rutile TaO2 in P42/mnm
functional: MACE-MPA-0 (machine-learned potential)
total-energy difference E − E_I41/a: 18.96 meV atom⁻¹

ordered Hf<sub>0.5</sub>Zr<sub>0.5</sub>O<sub>2</sub> in P2<sub>1</sub>/c
functional: DFT-LDA
remark: doubtful: it includes the strain energy of another functional's geometry
total-energy difference E − E_I41/a: 55.64 meV atom⁻¹